{"compound": "a-SiO2 with an OH site density of 4.1 sites/nm²", "system": "MoCl5 adsorbed on a full inhibitor layer of (dimethylamino)dimethyl(octyl)silane (bound by SiMe2(nOct)(NMe2) + H* → SiC10H23* + C2H7N; 2.8 per nm²), less one molecule per cell,, 1.45 nm² surface unit cell, gas-phase pressure of 10 Pa", "method": "transition-state theory on HSE06-D3(BJ)//r2SCAN+rVV10", "remark": "not checked against measurements; a better pose may have been missed; one patch of a glass that a learned potential made; the reference layer relaxed to a lower form; the slab has a lower form; with estimated vibrations", "log10 of the equilibrium fractional coverage by the intact molecule at 400 °C, ignoring reactions": -7.9}
{"compound": "hydroxylated rutile-type SnO2(110) with 4.7 μ1-OH and 4.7 μ2-OH per nm²", "system": "bis(cyclopentadienyl)ruthenium adsorbed, 1.29 nm² surface unit cell, gas-phase pressure of 10 Pa", "method": "transition-state theory on HSE06-D3(BJ)//r2SCAN+rVV10", "remark": "not checked against measurements; an electron probably moves on adsorption; sensitive to the slab's thickness", "log10 of the equilibrium fractional coverage by the intact molecule at 250 °C, ignoring reactions": -6.4}
{"compound": "F-terminated amorphous Al2O3 (7.2 F nm⁻²)", "system": "methoxo(methyl)bis(methylcyclopentadienyl)hafnium adsorbed, 2.22 nm² surface unit cell, gas-phase pressure of 10 Pa", "method": "transition-state theory on rev-vdW-DF2//r2SCAN+rVV10", "remark": "not checked against measurements; one patch of a glass that a learned potential made; the slab has a lower form", "log10 of the equilibrium fractional coverage by the intact molecule at 250 °C, ignoring reactions": 0.0}
{"compound": "native-oxide model for ruthenium consisting of a disordered RuO2 layer on Ru(0001) with 3.8 OH per square nanometre", "system": "tetrakis(dimethylamido)hafnium adsorbed on a full inhibitor layer of pyridine (bound by pyridine → pyridine*; 1.9 per nm²), less one molecule per cell,, 1.57 nm² surface unit cell, gas-phase pressure of 10 Pa", "method": "transition-state theory on r2SCAN+rVV10", "remark": "not checked against measurements; one patch of a glass that a learned potential made; with estimated vibrations", "log10 of the equilibrium fractional coverage by the intact molecule at 250 °C, ignoring reactions": -0.1}
{"compound": "W(110) (clean surface)", "system": "trichloro(cyclopentadienyl)hafnium adsorbed on a full inhibitor layer of aniline (bound by aniline → C6H6N* + ½ H2; 2.7 per nm²), 1.48 nm² surface unit cell, gas-phase pressure of 10 Pa", "method": "transition-state theory on optB88-vdW//r2SCAN+rVV10", "remark": "not checked against measurements; with estimated vibrations", "log10 of the equilibrium fractional coverage by the intact molecule at 250 °C, ignoring reactions": -6.5}
{"compound": "a-Si3N4 slab terminated by NH2 (4.3 nm⁻²) and NH (4.3 nm⁻²)", "system": "H2O adsorbed on a full inhibitor layer of 1,2,4-triazole (bound by triazole + NH2* → C2H2N3* + NH3; 3.4 per nm²), 1.16 nm² surface unit cell, gas-phase pressure of 10 Pa", "method": "transition-state theory on r2SCAN+rVV10", "remark": "this method missed its lab check on layers' densities and losses; one patch of a glass that a learned potential made; the slab has a lower form", "log10 of the equilibrium fractional coverage by the intact molecule at 250 °C, ignoring reactions": -5.1}
{"compound": "bare amorphous HfO2 substrate", "system": "HfCl4 adsorbed on a full inhibitor layer of aniline (bound by aniline → C6H6N* + H*; 1.7 per nm²), less one molecule per cell,, 1.19 nm² surface unit cell, gas-phase pressure of 10 Pa", "method": "transition-state theory on r2SCAN+rVV10", "remark": "not checked against measurements; one patch of a glass that a learned potential made; the reference layer relaxed to a lower form; with estimated vibrations", "log10 of the equilibrium fractional coverage by the intact molecule at 250 °C, ignoring reactions": 0.0}
{"compound": "Si(100)(2×1) saturated with one NH2/H pair per dimer (all NH2 on one side of the row)", "system": "tricarbonyl(trimethylenemethane)ruthenium adsorbed on a full inhibitor layer of butanethiol (bound by BuSH + NH2* → C4H9S* + NH3; 3.4 per nm²), less one molecule per cell,, 1.18 nm² surface unit cell, gas-phase pressure of 10 Pa", "method": "transition-state theory on HSE06-D3(BJ)//r2SCAN+rVV10", "remark": "not checked against measurements; with estimated vibrations", "log10 of the equilibrium fractional coverage by the intact molecule at 250 °C, ignoring reactions": -8.7}
{"compound": "TiN(111), with a full layer of O in the places of the next N, and H on one O in three, carrying the product of O-H* + Ru(tmm)(CO)3 → O-Ru(CO)3(tmm·H)*", "system": "H2 adsorbed, 0.93 nm² surface unit cell, gas-phase pressure of 10 Pa", "method": "transition-state theory on rev-vdW-DF2//r2SCAN+rVV10", "remark": "not checked against measurements; the precursor's own reaction is doubtful; the reference surface relaxed to a lower form", "log10 of the equilibrium fractional coverage by the intact molecule at 250 °C, ignoring reactions": -8.0}
{"compound": "Ru(0001) (clean surface)", "system": "dimethylbis(methylcyclopentadienyl)hafnium adsorbed on a full inhibitor layer of aniline (bound by aniline → C6H6N* + ½ H2; 1.9 per nm²), 1.57 nm² surface unit cell, gas-phase pressure of 10 Pa", "method": "transition-state theory on optB88-vdW//r2SCAN+rVV10", "remark": "not checked against measurements; with estimated vibrations", "log10 of the equilibrium fractional coverage by the intact molecule at 250 °C, ignoring reactions": -4.6}
{"compound": "OH-terminated wz-CoO(0001), 5.7 bridge-bonded OH per nm², a model for cobalt's native oxide", "system": "tricarbonyl(trimethylenemethane)ruthenium adsorbed on a full inhibitor layer of butanethiol (bound by BuSH + OH* → C4H9S* + H2O; 5.7 per nm²), less one molecule per cell,, 1.40 nm² surface unit cell, gas-phase pressure of 10 Pa", "method": "transition-state theory on r2SCAN+rVV10", "remark": "not checked against measurements; with estimated vibrations", "log10 of the equilibrium fractional coverage by the intact molecule at 250 °C, ignoring reactions": -9.6}
{"compound": "bare TaN(100), cubic phase, distorted", "system": "H2O adsorbed on a full inhibitor layer of butylphosphonic acid (bound by BuPO3H2 → PC4H10O3* + ½ H2; 5.2 per nm²), 1.54 nm² surface unit cell, gas-phase pressure of 10 Pa", "method": "transition-state theory on optB88-vdW//r2SCAN+rVV10", "remark": "r2SCAN+rVV10 missed its lab check on layers' densities and losses; the ideal slab's distortion is peculiar to this cell; the reference surface relaxed to a lower form", "log10 of the equilibrium fractional coverage by the intact molecule at 250 °C, ignoring reactions": -7.9}